Computed values

Task: estimate the r2SCAN+rVV10 result for bis(cyclopentadienyl)ruthenium adsorbed on bare TiC(100) slab (1.21 nm² cell) (remark: not checked against measurements).
Answer: molecular adsorption energy (negative if bound) -0.69 eV

Task: estimate the r2SCAN+rVV10 result for bis(ethylcyclopentadienyl)ruthenium adsorbed on a full inhibitor layer of butanoic acid (bound by nPrCOOH → C4H7O2* + ½ H2; 5.6 per nm²) on bare TiN(100) slab (1.78 nm² cell) (remark: not checked against measurements).
Answer: molecular adsorption energy (negative if bound) -0.62 eV